Ni3AuSn2 [P63/mmc] was studied in mBEEF (remark: doubtful: it includes the strain energy of another functional's geometry), where its formation energy equals -0.2 eV per atom.
Pb2TiO4 [I4/mmm] was studied in RPA@r2SCAN, where its formation energy equals -2.0 eV per atom.